AuScSe2 (No. 156) / DFT-PBE (remark: doubtful: it includes the strain energy of another functional's geometry) / formation energy -0.9 eV/atom